orthorhombic LaYO₃ (Pnma, no. 62) was studied in PBEsol, where its compression modulus equals 145 GPa.

AgPt4Te4 (P-3m1) was studied in r2SCAN+D4, where its compression modulus equals 74 GPa.